r2SCAN meta-GGA predicts that WNiRh2 (Pmmn) has an imaginary part of the interband dielectric function at 3 eV of 36 and an imaginary part of the interband dielectric function at 5 eV of 9.5.
r2SCAN meta-GGA predicts that LiCeSn (P6₃mc, #186) has a formation energy from the elements of -0.71 eV per atom.
r2SCAN meta-GGA gives Ta₄Ir₂N (Fd3̄m, #227) an imaginary part of the interband dielectric function at 0.5 eV of 99, an imaginary part of the interband dielectric function at 0.75 eV of 55, an imaginary part of the interband dielectric function at 1 eV of 65, an imaginary part of the interband dielectric function at 1.25 eV of 47, an imaginary part of the interband dielectric function at 1.5 eV of 31 and an imaginary part of the interband dielectric function at 2 eV of 19.
r2SCAN meta-GGA gives YMgCu₂Si₂ (P3̄m1, #164) a reflectance trough wavelength of 500 nm and a R_min at the reflectivity dip of 43 %.
r2SCAN meta-GGA predicts that SrPd5Sn2 (Immm) has a bulk elastic modulus of 102 GPa.
r2SCAN meta-GGA gives Sc₃Au₄Zn₂ (C2/m, #12) an ε1 at 633 nm of -0.92 and an ε2 at 633 nm of 16.
r2SCAN+U+rVV10 predicts that Rb₂MnI₄ (P2₁/m, #11) has a mean Rb Bader volume of 30.6 Å^3, a mean Mn Bader volume of 16.1 Å^3 and a mean I Bader volume of 56.5 Å^3.
r2SCAN+SOC gives CaTi₂O₂(PO₄)₂ (Fdd2, #43) a spin splitting of the valence band of 0.00 meV and a conduction-band spin splitting of 0.00 meV.
r2SCAN meta-GGA gives ScCo₆P₄ (P6̄m2, #187) a bulk elastic modulus of 216 GPa.
r2SCAN+rVV10 shifted to the HSE06 gap predicts that C₃H₃N₅O₄ (P2₁/c, #14) has a lowest photon energy with direct absorption coefficient α_dir ≥ 1 μm⁻¹ of 4.41 eV, a theoretical absorption onset relative to the band gap of 0.09 eV, a lowest photon energy with direct absorption coefficient α_dir ≥ 10 μm⁻¹ of 4.45 eV, a direct contribution to the absorption coefficient at 589 nm of 0.00 per μm and an ideal solar cell efficiency η (thickness L = 0.5 μm, direct absorption) of 0.0 %.
r2SCAN+rVV10 shifted to the HSE06 gap gives CuGaI₂Br₂ (P1, #1) a n∞ of 2.07, a high-frequency dielectric constant ε∞ of 4.29, a real part of the complex refractive index at 589 nm of 2.16, an optical birefringence (λ → ∞) of 0.084, a double refraction for 589 nm light of 0.108 and an Abbe value of 15.
r2SCAN meta-GGA gives CsCaRhF6 (Imma) a mean Cs Bader volume of 41.2 Å^3, a mean Ca Bader volume of 11.6 Å^3, a mean Rh Bader volume of 12.2 Å^3 and a mean F Bader volume of 16.2 Å^3.
r2SCAN meta-GGA predicts that Ti₃Ru₄Ga (Pmmm, #47) has an ε1 at 633 nm of 22 and an ε2 at 633 nm of 33.
r2SCAN+rVV10 gives C₁₈H₁₅N₃O₄ (P1̄, #2) a distance between the nearest carbon and hydrogen atoms of 1.08 Å, a distance between the nearest carbon and oxygen atoms of 1.21 Å, a nearest-neighbour spacing d(N–N) of 1.29 Å, a distance between the nearest carbon and nitrogen atoms of 1.36 Å and a nearest-neighbour spacing d(C–C) of 1.38 Å.
r2SCAN+rVV10 predicts that olivine-type Li₂ZnI₄ has a pressure derivative of the band gap of -75.2 meV/GPa, a theoretical derivative of the band gap with respect to ln V of 1.39 eV, a theoretical direct-gap volume deformation potential aV of 1.44 eV and a modulus of hydrostatic compression of 18.5 GPa.
r2SCAN meta-GGA gives YCo2Ga5 (Immm) a formation energy from the elements of -0.35 eV per atom.
r2SCAN+rVV10 predicts that Y₆AsTe₃Se₂ (C2/m, #12) has a volume per atom of 26.4 Å3/atom.
r2SCAN+rVV10 predicts that Sn₂SbTe₄ (Cmmm, #65) has an unscreened Drude plasma energy of 3.24 eV, a lowest principal unscreened plasma frequency of 2.79 eV, a lowest bulk plasmon energy of 6.29 eV, a solar absorptance at zero transmittance of 43 %, a visible light transmittance of a 10 nm film of 12 % and a width of the hyperbolic frequency range of 0.01 eV.
r2SCAN+rVV10 gives GaMo3Te3 (P63/m) an unscreened Drude plasma energy of 1.59 eV, a lowest principal unscreened plasma frequency of 0.21 eV, a lowest bulk plasmon energy of 0.57 eV, an onset of interband transitions of 1.14 eV, a photon-energy span of the clear window above the plasmon of 0.56 eV and a solar absorptance at zero transmittance of 52 %.
r2SCAN meta-GGA gives YMgZn₃ (Cmcm, #63) a stiffness matrix element C44 of 40.5 GPa and a stiffness matrix element C55 of 36.8 GPa.
r2SCAN+rVV10 gives C₄H₈AgN₃S (P2₁/m, #11) a principal EFG component Vzz at the S site of 21.0 ×10²¹ V/m², an asymmetry parameter η of the S EFG tensor of 0.11, a size of the S NMR quadrupolar coupling CQ of 35.3 MHz and a highest S NQR frequency of 17.7 MHz.
r2SCAN+rVV10 predicts that Rb₂Ga₂Sb₂Se (C2/m, #12) has a m*h,b of 0.14 m0, a hole effective mass at 8° from the a axis of 2.1 m0 and a valence-band hole effective mass at an angle of 8° to the reciprocal axis c* of 5.5 m0.
r2SCAN+U+rVV10 gives In₄Ti₃Br₁₂ (Cm, #8) an electron effective mass of 12.00 m0.
r2SCAN meta-GGA predicts that WMo₂ (C2/m, #12) has a maximum ρλ over the transport axes of 7.87 ×10⁻¹⁶ Ω m².